InGaO3 (C2/m): theory against experiment

Band gap: calculated: PBE 1.48 eV; LDA 1.37 eV; rSCAN 2.10 eV; HSE06@PBE 3.03 eV; WC 1.38 eV; LAK 2.38 eV; mBJ 3.50 eV; AM05 1.40 eV; optB88-vdW 1.54 eV; TPSS 1.56 eV; r2SCAN 2.11 eV; optB86b-vdW 1.49 eV; PBEsol 1.39 eV; HSE06 3.10 eV | lab: 3.3 eV (β-Ga2O3 type, approximate)